Computed values

| Compound | Symmetry | System | Functional | Remark | Result | experiment |
|---|---|---|---|---|---|---|
| hexagonal CsCaAt3 | No. 194 | - | DFT (PBEsol) | - | E_f -1.56 eV per atom | - |
| trigonal RbPdO6Br | No. 149 | in the CsPdO6Br lattice | DFT (PBEsol) | - | static dielectric constant κ 9.8 | - |
| trigonal MgHgZnSe3 | No. 156 | - | Hartree-Fock | - | min. optical phonon freq. at Γ (imag. as negative) 37.61 cm⁻¹ | - |
| cubic LiHfPtIn | No. 216 | - | WC | - | E_f -0.75 eV per atom | - |
| hexagonal YZr2Al6 | No. 191 | - | HSE06 hybrid DFT | - | average volume per atom 18.7 Å³/atom | - |
| tetragonal Y2Sc2Si2N | No. 139 | - | PET-OMat-S (machine-learned potential) | - | arithmetic mean of the Voigt and Reuss shear moduli 59.43 GPa; VRH Young's modulus 147.1 GPa; elastic stiffness coefficient c11 197.7 GPa; elastic stiffness coefficient c12 47.49 GPa; elastic stiffness coefficient c13 47.29 GPa; elastic stiffness coefficient c33 164.6 GPa | - |
| tetragonal B2AsN | No. 115 | P = 2 GPa | B3PW91 | - | computed smallest valence-to-conduction band gap at the same k-point 1.217 eV | - |
| orthorhombic Ti2MoAlN2 | No. 44 | P = 16 GPa | DFT (PBEsol) | - | min. optical phonon freq. at Γ (imag. as negative) 168.7 cm⁻¹ | - |
| orthorhombic VMoPt4 | No. 47 | - | PBEsol+SOC | - | N(E) within ~0.4 eV of EF 0.692 states/eV per atom | - |
| monoclinic Cs2AlVTe4 | No. 5 | - | r²SCAN+rVV10 | - | E_f -0.91 eV per atom | - |
| triclinic Mg2Zn3CdSe6 | No. 1 | - | DFT (PBEsol) | - | longitudinal sound speed in the polycrystalline material 4.188 km/s; vt (polycrystal) 2.051 km/s; θD^el 236.1 K | - |
| cubic perovskite CsMgCl3 | Pm-3m | - | r2SCAN meta-GGA | - | E_f -2.24 eV per atom | - |
| orthorhombic Li2BaSnTe2Se2 | No. 42 | - | N12-SX | - | computed Eg 1.83 eV | - |
| monoclinic Au2InAlS2Se2 | No. 5 | biaxially strained by -3% in the (010) plane | DFT (PBEsol) | without LO-TO splitting | ω_max(Γ) 457 cm⁻¹ | - |
| scheelite-type BaWO4 | No. 88 | biaxially strained by +1% in the (001) plane | DFT (PBEsol) | - | static dielectric constant κ 9.5 | unstrained BaWO4 (scheelite, I41/a): static permittivity 8.1 (ceramic, at microwave frequency) |
| Al5PAs4 | R3m | - | DFT (PBEsol) | - | electron band mass 0.32 m_e | - |
| tetragonal Cs4OCl2 | No. 139 | - | DD-RSH-CAM | - | computed Eg 3.61 eV | - |
| tetragonal Ca2IrNiO6 | No. 87 | - | SevenNet-0 (machine-learned potential) | - | average volume per atom 11.8 Å³/atom | - |
| BaTaN2 | R-3m | - | HSE06 hybrid DFT | - | elastic stiffness coefficient c13 89.80 GPa; elastic stiffness coefficient c33 344.0 GPa; elastic stiffness coefficient c44 117.4 GPa; ν_VRH 0.224; longitudinal sound speed in the polycrystalline material 5.827 km/s; vt (polycrystal) 3.476 km/s | - |
| orthorhombic CaV2O5 | No. 59 | - | HSE06 hybrid DFT | - | computed Eg 3.25 eV | - |
| Ti3NbCo4Ni2Al2 | Cm | - | DFT (PBEsol) | - | N(E) within ~0.4 eV of EF 0.882 states/eV per atom; arithmetic mean of the Voigt and Reuss shear moduli 60.47 GPa; VRH Young's modulus 163.5 GPa; maximum zone-centre phonon frequency ω_max of the modelled cell 343.3 cm⁻¹; ν_VRH 0.352; longitudinal sound speed in the polycrystalline material 6.144 km/s | - |
| trigonal ordered Zn0.625Hg0.375S | No. 156 | - | PET-OMat-S (machine-learned potential) | - | elastic stiffness coefficient c44 21.91 GPa; ν_VRH 0.319; longitudinal sound speed in the polycrystalline material 4.098 km/s; vt (polycrystal) 2.114 km/s; θD^el 249.2 K | - |
| trigonal ordered Cs0.5Na2.5Bi | No. 156 | - | r2SCAN meta-GGA | - | min. optical phonon freq. at Γ (imag. as negative) 24.83 cm⁻¹ | - |
| trigonal Ru2Al3 | No. 164 | - | r2SCAN meta-GGA | - | a-axis lattice constant 4.188 angstrom; c-axis length 5.044 angstrom; density 6.136 g/cm3; mean nearest-neighbor separation 2.495 angstrom | - |